Calculated properties

GGA-PBEsol gives In3AlSb3P [P3m1] a density of states within about 0.2 eV of the Fermi level of 0.048 states/eV per atom. optB86b-vdW gives Ag1 Rh7 [Fm-3m, #225] a density of states within about 0.2 eV of the Fermi level of 1.604 states/eV per atom. r2SCAN+rVV10 gives Ge1 Hf1 Ni1 [P4/nmm, #129] a density of states within about 0.2 eV of the Fermi level of 0.416 states/eV per atom. GGA-PBEsol gives γ-ZrH [P42/mmc] a density of states within about 0.2 eV of the Fermi level of 0.549 states/eV per atom.